Calculations on La$_6$P$_2$Se$_3$S in C2 with BEEF-vdW (remark: doubtful: it includes the strain energy of another functional's geometry) yield a mixing energy relative to La$_3$PSe$_2$ and La$_3$PS$_2$ in the Immm structure of 3.021 meV atom⁻¹.